Calculated properties

We ran r2SCAN+rVV10 on cubic CsLiPdBr₆ [#216] and found that its volume is 31.7 Å³ per atom.

When Hg2ZnI2Br4 [C222] is calculated with r2SCAN+rVV10, the volume is 34.4 Å³ per atom.